Computed values

According to HISS, near-interfacial V_O in an amorphous ZrO2/Al2O3 bilayer, both layers amorphous (0.5 Å into the amorphous Al2O3 from interface 2, at a site bonded to 2 Al + 1 Zr) (remark: one site in one model; a nearby site is lower; a lower state of another sort isn't counted; a lower structure may be missing; the same calculation in HSE06 missed its lab check) has a defect level (+2/+1) above EV of a-ZrO2 of 3.40 eV.